Computed values

When HfPt6Ag (P4/mmm) is calculated with rMS-RPBEl, the N(E) within ~0.4 eV of EF is 0.770 states/eV per atom.
We ran DFT-r2SCAN on Al2 In1 N1 P2 (Imm2) and found that its Hill-averaged shear modulus GH is 54.80 GPa, its aggregate Young's modulus Y (VRH) is 139.7 GPa, its ν_VRH is 0.275, its polycrystalline longitudinal elastic wave velocity vl is 6.905 km/s, its S-wave velocity of the polycrystalline material is 3.847 km/s and its Debye characteristic temperature from elastic data is 484.0 K.
When the (10-10) surface plane of CdGa2HfO6 (cadmium gallium hafnium oxide) (P-3m1) (5.9 Å thin film) is calculated with DFT-HSE06, the mean NN distance is 1.930 angstrom, the film thickness t from the outermost nuclear positions is 5.100 angstrom and the shortest interatomic distance is 1.751 angstrom.
We ran vdW-DF-C09 on a (110) thin film of Ir-Ni-Cu-Al compound IrNiCuAl (with a thickness of about 8 Å) and found that its N(E) within ~0.2 eV of EF is 0.704 states/eV per atom.